Simulation summary

Compound  Symmetry  Theory  Result
sodium lanthanum disulfide  P6<sub>3</sub>/mmc, hexagonal  HSE06  calculated smallest direct band-gap energy E<sub>g</sub>,dir 3.37 eV
Co<sub>2</sub>RbO<sub>3</sub>  Cc, monoclinic  r2SCAN+U  mass density 4.83 g/cc; energy above the convex hull of competing phases 5 meV per atom